Computed values

Calculations on KNaTe (Pnma) with r2SCAN+rVV10 yield a phonon free energy at 50 K of 19 meV per atom, a phonon free energy at 100 K of 12 meV per atom, a phonon free energy at 200 K of -16 meV per atom, a phonon free energy at 298 K of -55 meV per atom, a phonon free energy at 600 K of -221 meV per atom and a phonon free energy at 1000 K of -501 meV per atom.
With DFT (r2SCAN), we obtain for BaNbO6V (P3) a phonon free energy at 50 K of 67 meV per atom, a phonon free energy at 100 K of 65 meV per atom, a phonon free energy at 200 K of 54 meV per atom, a phonon free energy at 298 K of 35 meV per atom, a phonon free energy at 600 K of -58 meV per atom and a phonon free energy at 1000 K of -236 meV per atom.
Calculations on FO12Se4Y3 (P63) with DFT (r2SCAN) yield a phonon free energy at 50 K of 65 meV per atom, a phonon free energy at 100 K of 62 meV per atom, a phonon free energy at 200 K of 51 meV per atom, a phonon free energy at 298 K of 32 meV per atom, a phonon free energy at 600 K of -63 meV per atom and a phonon free energy at 1000 K of -244 meV per atom.
With DFT (r2SCAN), we obtain for Sc5Sb4S (I4/mmm) a phonon free energy at 50 K of 29 meV per atom, a phonon free energy at 100 K of 24 meV per atom, a phonon free energy at 200 K of 4 meV per atom, a phonon free energy at 298 K of -28 meV per atom, a phonon free energy at 600 K of -168 meV per atom and a phonon free energy at 1000 K of -413 meV per atom.
Calculations on As4BeSn2Zn (I-4) with DFT (r2SCAN) yield a phonon free energy at 50 K of 36 meV per atom, a phonon free energy at 100 K of 32 meV per atom, a phonon free energy at 200 K of 13 meV per atom, a phonon free energy at 298 K of -15 meV per atom, a phonon free energy at 600 K of -145 meV per atom and a phonon free energy at 1000 K of -376 meV per atom.
With DFT (r2SCAN), we obtain for AsTa (I41md) a phonon free energy at 50 K of 34 meV per atom, a phonon free energy at 100 K of 31 meV per atom, a phonon free energy at 200 K of 15 meV per atom, a phonon free energy at 298 K of -12 meV per atom, a phonon free energy at 600 K of -136 meV per atom and a phonon free energy at 1000 K of -360 meV per atom.
Calculations on PtScZn (Cmcm) with DFT (r2SCAN) yield a phonon free energy at 50 K of 27 meV per atom, a phonon free energy at 100 K of 23 meV per atom, a phonon free energy at 200 K of 2 meV per atom, a phonon free energy at 298 K of -31 meV per atom, a phonon free energy at 600 K of -173 meV per atom and a phonon free energy at 1000 K of -422 meV per atom.
With DFT (r2SCAN), we obtain for Bi2O6S (C2/c) a phonon free energy at 50 K of 72 meV per atom, a phonon free energy at 100 K of 69 meV per atom, a phonon free energy at 200 K of 56 meV per atom, a phonon free energy at 298 K of 36 meV per atom, a phonon free energy at 600 K of -62 meV per atom and a phonon free energy at 1000 K of -246 meV per atom.
Calculations on BaO8PtV2 (P-3) with DFT (r2SCAN) yield a phonon free energy at 50 K of 73 meV per atom, a phonon free energy at 100 K of 71 meV per atom, a phonon free energy at 200 K of 60 meV per atom, a phonon free energy at 298 K of 42 meV per atom, a phonon free energy at 600 K of -48 meV per atom and a phonon free energy at 1000 K of -221 meV per atom.
Calculations on Ag3Ge3P6Sn2 (I-43m) with DFT (r2SCAN) yield a phonon free energy at 50 K of 36 meV per atom, a phonon free energy at 100 K of 32 meV per atom, a phonon free energy at 200 K of 13 meV per atom, a phonon free energy at 298 K of -15 meV per atom, a phonon free energy at 600 K of -145 meV per atom and a phonon free energy at 1000 K of -376 meV per atom.
With DFT (r2SCAN), we obtain for F6O4PbZr3 (Fm-3m) a phonon free energy at 50 K of 58 meV per atom, a phonon free energy at 100 K of 57 meV per atom, a phonon free energy at 200 K of 47 meV per atom, a phonon free energy at 298 K of 29 meV per atom, a phonon free energy at 600 K of -64 meV per atom and a phonon free energy at 1000 K of -243 meV per atom.
Calculations on Hf2S6Te (C2/m) with r2SCAN+rVV10 yield a phonon free energy at 50 K of 36 meV per atom, a phonon free energy at 100 K of 32 meV per atom, a phonon free energy at 200 K of 14 meV per atom, a phonon free energy at 298 K of -14 meV per atom, a phonon free energy at 600 K of -142 meV per atom and a phonon free energy at 1000 K of -371 meV per atom.
With DFT (r2SCAN), we obtain for CuO24P6Sb3 (R3) a phonon free energy at 50 K of 95 meV per atom, a phonon free energy at 100 K of 94 meV per atom, a phonon free energy at 200 K of 87 meV per atom, a phonon free energy at 298 K of 74 meV per atom, a phonon free energy at 600 K of 4 meV per atom and a phonon free energy at 1000 K of -140 meV per atom.
With r2SCAN+rVV10, we obtain for FRhSe (C2/m) a phonon free energy at 50 K of 41 meV per atom, a phonon free energy at 100 K of 39 meV per atom, a phonon free energy at 200 K of 25 meV per atom, a phonon free energy at 298 K of 1 meV per atom, a phonon free energy at 600 K of -112 meV per atom and a phonon free energy at 1000 K of -322 meV per atom.
With DFT (r2SCAN), we obtain for ullmannite-type BiIrTe a phonon free energy at 50 K of 24 meV per atom, a phonon free energy at 100 K of 19 meV per atom, a phonon free energy at 200 K of -4 meV per atom, a phonon free energy at 298 K of -38 meV per atom, a phonon free energy at 600 K of -187 meV per atom and a phonon free energy at 1000 K of -444 meV per atom.
Calculations on CaNb2O6 (C2/m) with DFT (r2SCAN) yield a phonon free energy at 50 K of 69 meV per atom, a phonon free energy at 100 K of 67 meV per atom, a phonon free energy at 200 K of 59 meV per atom, a phonon free energy at 298 K of 42 meV per atom, a phonon free energy at 600 K of -43 meV per atom and a phonon free energy at 1000 K of -212 meV per atom.
Calculations on O8Sr6Ti (Fm-3m) with DFT (r2SCAN) yield a phonon free energy at 50 K of 49 meV per atom, a phonon free energy at 100 K of 46 meV per atom, a phonon free energy at 200 K of 34 meV per atom, a phonon free energy at 298 K of 13 meV per atom, a phonon free energy at 600 K of -91 meV per atom and a phonon free energy at 1000 K of -287 meV per atom.
With r2SCAN+rVV10, we obtain for Al2SnTe (I-42d) a phonon free energy at 50 K of 33 meV per atom, a phonon free energy at 100 K of 28 meV per atom, a phonon free energy at 200 K of 8 meV per atom, a phonon free energy at 298 K of -23 meV per atom, a phonon free energy at 600 K of -160 meV per atom and a phonon free energy at 1000 K of -401 meV per atom.
With DFT (r2SCAN), we obtain for C2PtRb2 (P-3m1) a phonon free energy at 50 K of 55 meV per atom, a phonon free energy at 100 K of 49 meV per atom, a phonon free energy at 200 K of 25 meV per atom, a phonon free energy at 298 K of -8 meV per atom, a phonon free energy at 600 K of -148 meV per atom and a phonon free energy at 1000 K of -389 meV per atom.
Calculations on Mg2NiO3 (C2/m) with r2SCAN+U yield a phonon free energy at 50 K of 70 meV per atom, a phonon free energy at 100 K of 70 meV per atom, a phonon free energy at 200 K of 64 meV per atom, a phonon free energy at 298 K of 52 meV per atom, a phonon free energy at 600 K of -20 meV per atom and a phonon free energy at 1000 K of -172 meV per atom.
With DFT (r2SCAN), we obtain for VIr3 (Pm-3m) a phonon free energy at 50 K of 30 meV per atom, a phonon free energy at 100 K of 26 meV per atom, a phonon free energy at 200 K of 8 meV per atom, a phonon free energy at 298 K of -21 meV per atom, a phonon free energy at 600 K of -154 meV per atom and a phonon free energy at 1000 K of -390 meV per atom.
With r2SCAN+rVV10, we obtain for GeHfS3 (Pnma) a phonon free energy at 50 K of 37 meV per atom, a phonon free energy at 100 K of 33 meV per atom, a phonon free energy at 200 K of 15 meV per atom, a phonon free energy at 298 K of -13 meV per atom, a phonon free energy at 600 K of -141 meV per atom and a phonon free energy at 1000 K of -369 meV per atom.
With r2SCAN+rVV10, we obtain for Ba2YInSe5 (Cmc21) a phonon free energy at 50 K of 21 meV per atom, a phonon free energy at 100 K of 15 meV per atom, a phonon free energy at 200 K of -11 meV per atom, a phonon free energy at 298 K of -49 meV per atom, a phonon free energy at 600 K of -208 meV per atom and a phonon free energy at 1000 K of -480 meV per atom.
With r2SCAN+rVV10, we obtain for CdPSbSn (I212121) a phonon free energy at 50 K of 27 meV per atom, a phonon free energy at 100 K of 21 meV per atom, a phonon free energy at 200 K of -4 meV per atom, a phonon free energy at 298 K of -39 meV per atom, a phonon free energy at 600 K of -190 meV per atom and a phonon free energy at 1000 K of -451 meV per atom.
With DFT (r2SCAN), we obtain for Bi2OS2 (Cmc21) a phonon free energy at 50 K of 32 meV per atom, a phonon free energy at 100 K of 27 meV per atom, a phonon free energy at 200 K of 5 meV per atom, a phonon free energy at 298 K of -27 meV per atom, a phonon free energy at 600 K of -168 meV per atom and a phonon free energy at 1000 K of -414 meV per atom.
Calculations on BaSiO3 (R-3m) with DFT (r2SCAN) yield a phonon free energy at 50 K of 73 meV per atom, a phonon free energy at 100 K of 72 meV per atom, a phonon free energy at 200 K of 64 meV per atom, a phonon free energy at 298 K of 49 meV per atom, a phonon free energy at 600 K of -31 meV per atom and a phonon free energy at 1000 K of -191 meV per atom.
With r2SCAN+U, we obtain for Cr2F5 (C2/c) a phonon free energy at 50 K of 56 meV per atom, a phonon free energy at 100 K of 54 meV per atom, a phonon free energy at 200 K of 43 meV per atom, a phonon free energy at 298 K of 23 meV per atom, a phonon free energy at 600 K of -74 meV per atom and a phonon free energy at 1000 K of -261 meV per atom.
Calculations on Y3ReO7 (C2221) with DFT (r2SCAN) yield a phonon free energy at 50 K of 63 meV per atom, a phonon free energy at 100 K of 61 meV per atom, a phonon free energy at 200 K of 51 meV per atom, a phonon free energy at 298 K of 34 meV per atom, a phonon free energy at 600 K of -55 meV per atom and a phonon free energy at 1000 K of -230 meV per atom.
With DFT (r2SCAN), we obtain for As2Mg2O8Sr (P-1) a phonon free energy at 50 K of 74 meV per atom, a phonon free energy at 100 K of 72 meV per atom, a phonon free energy at 200 K of 64 meV per atom, a phonon free energy at 298 K of 48 meV per atom, a phonon free energy at 600 K of -35 meV per atom and a phonon free energy at 1000 K of -200 meV per atom.
With DFT (r2SCAN), we obtain for BCuS2 (I-42d) a phonon free energy at 50 K of 63 meV per atom, a phonon free energy at 100 K of 61 meV per atom, a phonon free energy at 200 K of 52 meV per atom, a phonon free energy at 298 K of 35 meV per atom, a phonon free energy at 600 K of -55 meV per atom and a phonon free energy at 1000 K of -230 meV per atom.
Calculations on CuF4K2 (Cmce) with DFT (r2SCAN) yield a phonon free energy at 50 K of 38 meV per atom, a phonon free energy at 100 K of 35 meV per atom, a phonon free energy at 200 K of 18 meV per atom, a phonon free energy at 298 K of -9 meV per atom, a phonon free energy at 600 K of -133 meV per atom and a phonon free energy at 1000 K of -356 meV per atom.
With r2SCAN+rVV10, we obtain for BaLiSb (P63/mmc) a phonon free energy at 50 K of 27 meV per atom, a phonon free energy at 100 K of 21 meV per atom, a phonon free energy at 200 K of -4 meV per atom, a phonon free energy at 298 K of -40 meV per atom, a phonon free energy at 600 K of -192 meV per atom and a phonon free energy at 1000 K of -453 meV per atom.